PBEsol+D3 predicts that Al5GaN6 (P31m) has a computed smallest direct gap of 3.744 eV.